First-principles data

diffusion of the pair of substitutional Mo and a vacancy on Al sites along the Σ5 (310)[001] symmetric tilt grain boundary in CsCl-type IrAl / GGA-PBEsol (remark: not checked against measurements; not relaxed in its magnetic state) / segregation energy from the same defect in bulk IrAl (negative if bound) -1.55 eV